ZnGaInO4 (P2/m, no. 10), O_{i}-Hf_{In} complex, Ga and Zn ordered in rows, charge +1, on the In site with 6 O at 2.17 to 2.23 Å and the O site with 1 Ga at 1.94 Å and 3 In at 2.21 to 2.23 Å, atom: O with 1 O at 1.46 Å, 1 Ga at 1.98 Å and 1 Hf at 2.19 Å, part of the defect / HSE06 ΔSCF on r²SCAN geometries (remark: such values missed their lab check) / O 1s BE shift referenced to the mean over O sites in the pristine host: 2.11 eV